First-principles data

Ba2CuN2 (space group I4/mmm, tetragonal) by PET-MAD-S 1.6 (machine-learned potential) → formation energy -0.45 eV per atom
Ti2Rh3Au (space group P2/m, monoclinic) by r2SCAN → average volume per atom 14.8 Å³ per atom
Sc3Cu2Zn (space group P4/mmm, tetragonal) by r2SCAN+SOC → N(E) within ~0.2 eV of E_F 0.628 states/eV per atom
Cd5OSe4 (space group I-4m2, tetragonal) by MACE-MPA-0+D3(BJ) (machine-learned potential) → lowest q = 0 optical phonon frequency ν_opt (minus sign if imaginary) 24.36 1/cm
LuSc3S4F4 (space group I4mm, tetragonal), +2.25% biaxial strain parallel to (110), zero out-of-plane strain by r2SCAN (remark: without LO-TO splitting) → top zone-centre optical mode 408 1/cm
ordered In0.5Ga0.5S (space group R3m, rhombohedral) by r2SCAN+D3(BJ) → formation energy -0.77 eV per atom
K2GaCoO4 (space group Pm, monoclinic) by HSE06 → net magnetic moment μ 0.00 μB per atom
CuCNS (space group P63mc) by r2SCAN+D3(BJ) → ε(0) 5.3
ordered ZnSe0.25Te0.75 (space group R3m, rhombohedral) by PET-OMat-S (machine-learned potential) → B_0 44 GPa
calcium monophosphide (space group C2/m, monoclinic), lattice parameters set to BaP values by r2SCAN → average nearest-neighbor distance 2.633 Å, mean distance between the calcium site and the 8 closest atoms 3.377 Å
SnBr2I2 (space group C2/c, monoclinic) by PBEsol+D3(BJ) (remark: doubtful) → m_e* 0.51 m_0
Ta4GeC2P (space group P-6m2, hexagonal) by r2SCAN-L → average volume per atom 13.9 Å³ per atom
Al3BP3As (space group Pmm2, orthorhombic), biaxially strained by +0.75% in the (001) plane by mBEEF → average volume per atom 18.6 Å³ per atom
Zr2NbVN4 (space group P3m1, trigonal) by PBEsol → average volume per atom 10.6 Å³ per atom
In3Al2N3P2 (space group Cm, monoclinic) by PET-OMAD-S (machine-learned potential) → Θ_D (elastic) 403.2 K
rubidium hexafluorotitanate(IV) (space group Fm-3m, cubic) by HSE06+BSE → exciton binding energy (lowest direct state) 4.028 eV, energy of the lowest optically active exciton 3.755 eV, optical reflectance for 589 nm light 4.515 %, refractive index at a wavelength of 589 nm 1.540
SrAu2Si2 (space group I4/mmm), on the lattice of SrCu2Si2 by rSCAN → theoretical E_g 0.00 eV
ScIn2N3 (space group Immm, orthorhombic) by r2SCAN (remark: without LO-TO splitting) → top zone-centre optical mode 534 1/cm
LiHg2AlSe4 (space group I-4, tetragonal) by DD-RSH-CAM → theoretical E_g 2.17 eV
ordered Hf0.5Zr0.5Se1.25Te0.75 (space group Pm, monoclinic) by r2SCAN+D3(BJ)-ATM → theoretical E_g 0.00 eV
Ag3In (space group P-6m2, hexagonal), lattice parameters set to Ag3Al values by HSE06 → theoretical E_g 0.00 eV
HfScAu8Zn2 (space group P-1) by r2SCAN+D3(BJ)+SOC → theoretical E_g 0.00 eV
ZrTiSi2 (space group Amm2) by LDA → average volume per atom 15.6 Å³ per atom
Ba4PbTeSe4 (space group I4/m, tetragonal) by PET-OMAD-S (machine-learned potential) → formation energy -1.67 eV per atom